First-principles data

compound & symmetry & case & theory & remark & surface formation energy [J m⁻²] \\
\hline
Sc$_{3}$RhCo$_{2}$ intermetallic & P4/mmm, no. 123 & (101) surface, 5.9-Å-thick slab & DFT (PBEsol) & - & 2.3 \\
Zr$_{5}$Ru intermetallic & C2/m, no. 12 & (100) surface, 15.4-Å-thick slab & DFT (r2SCAN) & - & 1.6 \\
AgSbS$_{2}$ & Pnma, no. 62 & (100) surface, 15.4-Å-thick slab & optPBE-vdW & doubtful: it includes the strain energy of another functional's geometry & 0.4 \\
La$_{2}$SbO$_{2}$ & I4/mmm, no. 139 & (101) surface, 11.5-Å-thick slab & DFT (r2SCAN) & - & 0.7 \\
Ag$_{7}$Cu$_{2}$ intermetallic & C2/m, no. 12 & (100) surface, 17.3-Å-thick slab & HSE12s & doubtful: it includes the strain energy of another functional's geometry & 1.0 \\
CaCuZnAl intermetallic & R3m, no. 160 & (11$\bar{2}$0) surface, 4.2-Å-thick slab & r2SCAN+D3(BJ) & doubtful: it includes the strain energy of another functional's geometry & 1.3 \\
Y$_{3}$Pd$_{2}$Sn$_{3}$ intermetallic & P$\bar{6}$2m, no. 189 & (10$\bar{1}$0) surface, 19.6-Å-thick slab & MACE-MPA-0 (machine-learned potential) & - & 1.2 \\
Sr$_{3}$CoC$_{3}$N$_{3}$ & P6$_{3}$/m, no. 176 & (0001) surface, 8.0-Å-thick slab & PET-OMat-S (machine-learned potential) & - & 0.4 \\
Ba$_{2}$SiO$_{4}$ & P2$_{1}$/m, no. 11 & (010) surface, 8.5-Å-thick slab & HSE12s & doubtful: it includes the strain energy of another functional's geometry & 0.6 \\
LaCrS$_{3}$ (lanthanum chromium sulfide) & Pnma, no. 62 & (010) surface, 7.5-Å-thick slab & r2SCAN+rVV10 & doubtful: it includes the strain energy of another functional's geometry & 1.1 \\
P$_{4}$N$_{6}$O & Pnnm, no. 58 & (010) surface, 6.9-Å-thick slab & DFT (PBEsol) & - & 1.1 \\
Rb$_{2}$AgAuH$_{6}$ (rubidium silver gold hydride) & I4/mmm, no. 139 & (100) surface, 5.8-Å-thick slab & DFT (r2SCAN) & - & 0.2 \\